{"formula": "GaVF5", "sg": "No. 15", "xc": "r²SCAN+U", "formation energy [eV/atom]": -2.91}
{"formula": "Sr2Bi2O7", "sg": "No. 74", "xc": "r²SCAN+rVV10", "magnetic moment [μB/atom]": 0.00}